Calculated properties

hybrid DFT (HSE06) run on Rb2ZrF4Cl2 (C2/m) finished: electron band mass = 4.52 m_0